Task: estimate the r2SCAN meta-GGA result for BiSn3Hg4Ra8 in Pmm2.
Answer: magnetic moment 0.00 μB per atom

Q: What does r2SCAN+D4 give for Y3N2F2 in R-3m?
A: The density is 5.61 g/cm³, the energy above competing phases is 16 meV/atom and the states at Fermi level is 0.14 per eV per atom.

Task: estimate the r2SCAN meta-GGA result for FeB2 in P6/mmm.
Answer: bulk modulus 210 GPa

Q: What does DFT (PBEsol) give for Mg12Sc2N3 in R-3m?
A: The phonon-limited resistivity at 300 K is 10.3 μΩ cm.

Task: estimate the r2SCAN meta-GGA result for NbRuSi in P-62m.
Answer: magnetic moment 0.00 μB per atom

Q: What does r2SCANh give for KHI2 in P2_1/m?
A: The static dielectric constant is 8.6.

Q: What does r2SCAN meta-GGA give for Ti4HfB4C3 in P-3m1?
A: The density is 6.38 g/cm³, the energy above competing phases is 44 meV/atom, the cohesive energy is 7.08 eV/atom and the states at Fermi level is 0.12 per eV per atom.

Task: estimate the r2SCAN meta-GGA result for Ga7N6 in P3m1.
Answer: density 6.04 g/cm³, energy above competing phases 68 meV/atom, cohesive energy 4.27 eV/atom and states at Fermi level 0.04 per eV per atom

Task: estimate the r2SCAN+rVV10 result for VAsO3 in R-3 (remark: the magnetic order is undecided).
Answer: magnetic moment 0.00 μB per atom

Task: estimate the perturbation theory (r2SCAN) result for PdS2 in C2/c (temperature: 600, bands: hse06, carriers: electrons, doping: 19).
Answer: electronic permittivity, as AMSET was given it 17.5

Task: estimate the r2SCAN+U result for TiNiNa2O4 in C2/c (remark: without LO-TO splitting).
Answer: highest zone-center phonon 651 cm⁻¹

Task: estimate the an NMR calculation (GIPAW in r2SCAN-L, calibrated on measured shifts) result for Be2PH in Pm.
Answer: shift of ³¹P -459 ppm